DFT results

According to r2SCAN+U+rVV10, vanadium(III) chloride (P63/mcm) has a ρ of 2.73 g cm⁻³ and an energy above the convex hull of competing phases of 45 meV/atom. When VCl3 (R-3) is measured, the density is 2.87 g/cm³ (X-ray density).
At the DFT (PBEsol) level, Ag1 O4 Ra2 (I4/mmm) shows a ρ of 8.88 g cm⁻³ and a DOS at the Fermi level of 0.26 per eV per atom.
At the DFT (r2SCAN) level, Mn1 O6 Ti2 Zn1 (R3) shows a ρ of 4.95 g cm⁻³, an energy above the convex hull of competing phases of 40 meV/atom and an E_coh per atom of 5.82 eV atom⁻¹.
At the DFT (r2SCAN) level, BaPtIn2 (Cmcm) shows a ρ of 8.61 g cm⁻³, an energy above the convex hull of competing phases of -40 meV/atom, an E_coh per atom of 3.91 eV atom⁻¹ and a DOS at the Fermi level of 0.41 per eV per atom.
According to DFT (r2SCAN), RbTaTe3 (P63/mmc) has a ρ of 6.04 g cm⁻³ and a DOS at the Fermi level of 0.342 per eV per atom.
At the DFT (r2SCAN) level, Au1 Cs1 O5 Te1 (C2/m) shows a ρ of 4.67 g cm⁻³, an energy above the convex hull of competing phases of -76 meV/atom and an E_coh per atom of 3.62 eV atom⁻¹.
At the r2SCAN+rVV10 level, Cs5Pb3F15 (P63mc) shows a ρ of 5.60 g cm⁻³, an energy above the convex hull of competing phases of 35 meV/atom and an E_coh per atom of 3.83 eV atom⁻¹.
At the DFT (r2SCAN) level, inverse Heusler Mn2CoSi (F-43m) shows a ρ of 7.30 g cm⁻³, an E_coh per atom of 4.28 eV atom⁻¹ and a DOS at the Fermi level of 0.46 per eV per atom.
At the r2SCAN+rVV10 level, Sn1 Te5 Tl2 (I4/mcm) shows a ρ of 7.24 g cm⁻³, an energy above the convex hull of competing phases of -1 meV/atom and an E_coh per atom of 2.82 eV atom⁻¹. Experimentally, Sn1 Te5 Tl2 (I4/mcm) has a density of 7.4 g/cm³ (tetragonal, X-ray density).
According to DFT (PBE), cubic CaAuBi has a ρ of 8.75 g cm⁻³, an energy above the convex hull of competing phases of -102 meV/atom, an E_coh per atom of 3.23 eV atom⁻¹ and a DOS at the Fermi level of 0.13 per eV per atom.
At the DFT (PBE) level, Mo1 Na4 O5 (C2/c) shows a ρ of 3.37 g cm⁻³, an energy above the convex hull of competing phases of -61 meV/atom and an E_coh per atom of 4.50 eV atom⁻¹.
According to r2SCAN+rVV10, I3 Tl1 V1 (P63/mmc) has a ρ of 6.04 g cm⁻³, an energy above the convex hull of competing phases of 54 meV/atom and an E_coh per atom of 3.08 eV atom⁻¹.